1. Co4Ni [Immm], (001) surface, 18.3 Å film: LDA (VWN) (remark: doubtful: it includes the strain energy of another functional's geometry) surface energy 3.23 J/m²
2. (0001)-oriented RhZn2Ga surface [P63/mmc, #194], slab thickness = 15.8 Å: optB88-vdW (remark: doubtful: it includes the strain energy of another functional's geometry) surface energy 1.19 J/m²
3. (110)-oriented Fr2NaFeCl6 surface [Fm-3m, #225], slab thickness = 14.6 Å: PBEsol surface energy 0.20 J/m²
4. (11-20)-oriented K2PbSnAs2 surface [P3m1, #156], slab thickness = 8.4 Å: BLYP surface energy 0.25 J/m²
5. (001)-oriented Ca2Pd6Ga surface [C2/m, #12], slab thickness = 11.7 Å: HSE06 (remark: doubtful: it includes the strain energy of another functional's geometry) surface energy 0.86 J/m²
6. (100)-oriented La2Ni2Sn surface [P4/mbm, #127], slab thickness = 11.2 Å: r2SCAN+rVV10 surface energy 1.29 J/m²
7. (010)-oriented CuP4 surface [P21/c, #14], slab thickness = 7.3 Å: WC (remark: doubtful: it includes the strain energy of another functional's geometry) surface energy 0.77 J/m²
8. (110)-oriented Y2ZrSb3 surface [I4/mmm, #139], slab thickness = 12.0 Å: LDA (remark: doubtful: it includes the strain energy of another functional's geometry) surface energy 0.72 J/m²
9. (001)-oriented NbVSi surface [Pnma, #62], slab thickness = 15.7 Å: N12 (remark: doubtful: it includes the strain energy of another functional's geometry) surface energy 3.19 J/m²
10. (100)-oriented CsO3 surface [P21/c, #14], slab thickness = 11.6 Å: PBEsol (remark: doubtful: the cells may differ in a second way, such as a distortion that only some of them made, so their differences needn't come from the stated change) surface energy 0.08 J/m²
11. (110)-oriented Au4Ag3Al surface [P4/mmm, #123], slab thickness = 6.3 Å: r²SCAN surface energy 1.00 J/m²
12. LaAuS2 [C2/m], (010) surface, 9.2 Å film: HSE06 (remark: doubtful: it includes the strain energy of another functional's geometry) surface energy 0.47 J/m²
13. (100)-oriented TiAl3N4 surface [I4/mmm, #139], slab thickness = 8.2 Å: optB88-vdW (remark: doubtful: it includes the strain energy of another functional's geometry) surface energy 1.50 J/m²
14. (001)-oriented Si3C surface [Cmcm, #63], slab thickness = 8.3 Å: PBEsol surface energy 1.58 J/m²
15. (10-11)-oriented V4Cr surface [R-3m, #166], slab thickness = 13.8 Å: r2SCAN+rVV10 surface energy 3.36 J/m²
16. (11-20)-oriented FrOsF6 surface [R-3, #148], slab thickness = 4.0 Å: PBEsol surface energy 0.08 J/m²